FeCu$_{5}$O$_{4}$ (space group P$\bar{1}$) / r2SCAN+U / shear modulus 11 GPa / Young's modulus 31 GPa
SnPd$_{6}$GeSb (space group P$\bar{6}$) / DFT-r2SCAN / shear modulus 40 GPa / Young's modulus 109 GPa